Simulation summary

the reaction Rh(CH2CHCHCH2)(Cp)* → Rh(Cp)* + CH2CHCHCH2* on Rh(100) / harmonic transition-state theory on optB88-vdW//rev-vdW-DF2 (remark: the same calculation in rev-vdW-DF2 missed its lab check on barriers; it probably has a faster way to split) / log10 of the site-normalized backward rate constant in s⁻¹ at unit coverages, 300 °C: 1.8 / log10 of the reactive sticking probability at 300 °C: 0.0
reaction SiH₂I₂* → SiHI₂* + H* on Ru/Si-terminated CsCl-type RuSi(110) with 2.1 trimethylenemethane (tmm) per nm² preadsorbed, 0.97 nm² cell, tmm: trimethylenemethane / harmonic transition-state theory on optB88-vdW//rev-vdW-DF2 (remark: the same calculation in rev-vdW-DF2 missed its lab check on clean surfaces' barriers; the surface itself rearranges; the layer rearranges into a higher form than its reference, and a lower one may exist; the barrier may be too low, as DFT didn't follow the whole path) / log10 of the site-normalized backward rate constant in s⁻¹ at unit coverages, 300 °C: 3.0 / log10 of the probability of reaction per impinging gas molecule at 300 °C, provided the layer does not block it: 0.0
hydrogen loss from adsorbed cyclo[CH₂CH₂CHCHCH₂CHCHCH] forming cyclo[CH₂CHCHCH₂CHCHCHCH]* and H* on Al/Cu-terminated θ-CuAl₂(101) / harmonic transition-state theory on optB88-vdW//rev-vdW-DF2 (remark: the same calculation in rev-vdW-DF2 missed its lab check on barriers; the surface itself rearranges) / log10 of the site-normalized backward rate constant in s⁻¹ at unit coverages, 300 °C: 7.9
the reaction RuCp2* → Ru(Cp)* + (Cp)* on Al/Ru-terminated RuAl(110) / harmonic transition-state theory on RPBE//rev-vdW-DF2 (remark: the path may rise further; only an estimate, as no saddle converged) / log10 of the site-normalized backward rate constant in s⁻¹ at unit coverages, 300 °C: -17.5 / log10 of the reactive sticking probability at 300 °C: -25.7
*Al(CH₃)₃ → *Al(CH₃)₂ + *CH₃ on RhAl(110) (Al/Rh-terminated, Rh precoverage 15.8 nm⁻²), simulation cell of 1.01 nm² in the surface plane / harmonic transition-state theory on rev-vdW-DF2 (remark: this method missed its lab check on clean surfaces' barriers; an adsorbed state may be short-lived; only an estimate, as no saddle converged; further bonds break past the saddle) / log10 of the site-normalized backward rate constant in s⁻¹ at unit coverages, 300 °C: 10.7
Si₂H₆* → SiH₃SiH₂* + H* elementary reaction on Si-terminated PtSi ((011) facet, axes b < a < c) with an F precoverage of 5.1 per nm², simulation cell of 1.58 nm² in the surface plane / harmonic transition-state theory on RPBE//rev-vdW-DF2 / log10 of the site-normalized backward rate constant in s⁻¹ at unit coverages, 300 °C: 10.4
reaction of adsorbed RuCl₂(CO)₃ with adsorbed AlH₃ to form adsorbed RuCl(CO)₃ and AlH₃Cl on Ru(0001) / harmonic transition-state theory on optB88-vdW//rev-vdW-DF2 (remark: the same calculation in rev-vdW-DF2 missed its lab check on barriers; a ligand is bound by another atom than usual; the saddle has no imaginary mode on a rigid slab; the saddle is mainly another motion than the bond's breaking) / log10 of the site-normalized backward rate constant in s⁻¹ at unit coverages, 300 °C: -0.1
the reaction SiH4* + F* → SiH3* + HF* on Si-terminated tetragonal WSi2(112) precovered with 16.9 F per nm², 1.24 nm² cell / harmonic transition-state theory on optB88-vdW//rev-vdW-DF2 (remark: the same calculation in rev-vdW-DF2 missed its lab check on clean surfaces' barriers; the surface itself rearranges; the layer rearranges into a higher form than its reference, and a lower one may exist; the layer has a lower arrangement that the search missed; may include a further rebuilding of the surface) / log10 of the site-normalized backward rate constant in s⁻¹ at unit coverages, 300 °C: -1.4
elementary step SiH₂I₂* → SiH₂I* + I* on the Si-precovered (7.6 per nm²) Si-terminated IrSi(011) surface, axes b < a < c, simulation cell of 1.57 nm² in the surface plane / harmonic transition-state theory on RPBE//rev-vdW-DF2 (remark: the surface itself rearranges; DFT didn't follow the whole path) / log10 of the site-normalized backward rate constant in s⁻¹ at unit coverages, 300 °C: 1.9
reaction SiH₂I₂* → SiHI₂* + H* on Ni-terminated δ-Ni₂Si(100) (axes b < a < c) precovered with 5.7 CO per nm², simulation cell of 1.05 nm² in the surface plane / harmonic transition-state theory on r2SCAN+rVV10//rev-vdW-DF2 (remark: the same calculation in rev-vdW-DF2 missed its lab check on clean surfaces' barriers; the layer rearranges into a higher form than its reference, and a lower one may exist; no saddle was found on the path) / log10 of the site-normalized backward rate constant in s⁻¹ at unit coverages, 300 °C: 9.9 / log10 of the probability of reaction per impinging gas molecule at 300 °C, provided the layer does not block it: 0.0
reaction Ir(EtCp)(cod)* → Ir(cyclo[CCH2CH2CHCHCH2CH2CH])(EtCp)* + H* on Ir(111), cod: 1,5-cyclooctadiene / harmonic transition-state theory on RPBE//rev-vdW-DF2 (remark: an adsorbate's ring lies on the surface, and has nearly left its metal) / log10 of the site-normalized backward rate constant in s⁻¹ at unit coverages, 300 °C: -2.5
reaction Al(iPr-amd)(CH3)2* → Al(CH3)2* + iPr-amd* on Co(0001), iPr-amd: N,N'-diisopropylacetamidinate / harmonic transition-state theory on RPBE//rev-vdW-DF2 (remark: the barrier may be far too high, as the path may not begin at the reactant's lowest pose; only an estimate, as no saddle converged) / log10 of the site-normalized backward rate constant in s⁻¹ at unit coverages, 300 °C: -7.0 / log10 of the reactive sticking probability at 300 °C: -38.6
reaction H2* + O* → OH* + H* on Si-terminated Mo3Si(110) precovered with 14.8 O per nm², simulation cell of 1.35 nm² in the surface plane / harmonic transition-state theory on optB88-vdW//rev-vdW-DF2 (remark: the same calculation in rev-vdW-DF2 missed its lab check on clean surfaces' barriers; the surface itself rearranges; the layer rearranges into a higher form than its reference, and a lower one may exist; the layer has a lower arrangement that the search missed; may be too fast, as any rise to the separated fragments isn't counted) / log10 of the site-normalized backward rate constant in s⁻¹ at unit coverages, 300 °C: -11.3
the reaction SiF2I2* → SiF2I* + I* on Si-terminated hexagonal MoSi2(10-11) / harmonic transition-state theory on r2SCAN+rVV10//rev-vdW-DF2 (remark: the same calculation in rev-vdW-DF2 missed its lab check on barriers; the surface itself rearranges) / log10 of the site-normalized backward rate constant in s⁻¹ at unit coverages, 300 °C: -4.9
Si₃H₈* + I* → SiH₃SiH₂SiH₂* + HI* step on Si-terminated NbSi₂(101̄2) bearing an I precoverage of 5.2 atoms per nm², simulation cell of 1.53 nm² in the surface plane / harmonic transition-state theory on RPBE//rev-vdW-DF2 (remark: the layer rearranges into a higher form than its reference, and a lower one may exist; the barrier may be too high, as the path starts above the reactants' lowest state; the surface itself rearranges) / log10 of the site-normalized backward rate constant in s⁻¹ at unit coverages, 300 °C: 0.4
reaction Si2Cl6* → 2 SiCl3* on Si/Ti-terminated C54-TiSi2(131) (axes a < b < c) / harmonic transition-state theory on RPBE//rev-vdW-DF2 (remark: the path may rise further; only an estimate, as no saddle converged) / log10 of the site-normalized backward rate constant in s⁻¹ at unit coverages, 300 °C: -15.5 / log10 of the reactive sticking probability at 300 °C: -13.4
the reaction Al(CH3)3* + NiCl2* → Al(CH3)3Cl* + NiCl* on Ni(111) / harmonic transition-state theory on r2SCAN+rVV10//rev-vdW-DF2 (remark: the same calculation in rev-vdW-DF2 missed its lab check on barriers; a bond is so stretched that an adsorbate may be little more than its pieces; only an estimate, as no saddle converged) / log10 of the site-normalized backward rate constant in s⁻¹ at unit coverages, 300 °C: 10.0
reaction Hf(N(CH3)2)4* + H* → Hf(N(CH3)2)3* + HN(CH3)2* on Hf/N-terminated HfN(100) / harmonic transition-state theory on optB88-vdW//rev-vdW-DF2 (remark: the same calculation in rev-vdW-DF2 missed its lab check on barriers; the saddle is only one stage's, and another may be higher; DFT didn't follow the whole path) / log10 of the site-normalized backward rate constant in s⁻¹ at unit coverages, 300 °C: -0.2
*SiFI₂ → *SiI₂ + *F on the Co/Si-terminated CoSi₂(110) facet / harmonic transition-state theory on r2SCAN+rVV10//rev-vdW-DF2 (remark: the same calculation in rev-vdW-DF2 missed its lab check on barriers; an adsorbate has partly split) / log10 of the site-normalized backward rate constant in s⁻¹ at unit coverages, 300 °C: 7.7
reaction TaH(NH3)Cp2* → Ta(NH3)Cp2* + H* on N-terminated ε-TaN(10-11) / harmonic transition-state theory on optB88-vdW//rev-vdW-DF2 (remark: the same calculation in rev-vdW-DF2 missed its lab check on barriers; the barrier may be far too high, as the path may not begin at the reactant's lowest pose) / log10 of the site-normalized backward rate constant in s⁻¹ at unit coverages, 300 °C: 0.2
elementary step SiH₂I₂* → SiHI₂* + H* on the Co/Si-terminated CoSi(100) surface precovered by 0.6 iPr-dad nm⁻², 1.56 nm² cell, iPr-dad: 1,4-diisopropyl-1,4-diazabutadiene / harmonic transition-state theory on r2SCAN+rVV10//rev-vdW-DF2 (remark: the same calculation in rev-vdW-DF2 missed its lab check on clean surfaces' barriers; an adsorbed state may be short-lived; the slab's lower magnetic state isn't used) / log10 of the site-normalized backward rate constant in s⁻¹ at unit coverages, 300 °C: 8.0
surface step TiCl₄* + SiI₃* → TiCl₃* + SiClI₃* on the Si/Ti-terminated (0001) face of Ti₅Si₃ / harmonic transition-state theory on optB88-vdW//rev-vdW-DF2 (remark: the same calculation in rev-vdW-DF2 missed its lab check on barriers; the program warned about an electronic state; an adsorbed state has a lower form, perhaps behind a barrier; a pose with a barely broken bond is lower; close to its periodic image, so may depend on the cell's size; a much lower path may exist; the path's real top is probably higher; only an estimate, as no saddle converged) / log10 of the site-normalized backward rate constant in s⁻¹ at unit coverages, 300 °C: 2.3
breakdown of Co(CO)₃ already adsorbed on Al/Co-terminated CoAl(110) into Co(CO)₂* and CO* / harmonic transition-state theory on RPBE//rev-vdW-DF2 (remark: a ligand is bound by another atom than usual; may include the slab's own magnetism; an earlier saddle may be higher) / log10 of the site-normalized backward rate constant in s⁻¹ at unit coverages, 300 °C: 5.5
reaction MoO(Cp)* → Mo(Cp)* + O* on Mo(110) / harmonic transition-state theory on optB88-vdW//rev-vdW-DF2 (remark: the same calculation in rev-vdW-DF2 missed its lab check on barriers; an adsorbate's ring lies on the surface, and has nearly left its metal; the barrier may be too low, as DFT didn't follow the whole path) / log10 of the site-normalized backward rate constant in s⁻¹ at unit coverages, 300 °C: 6.7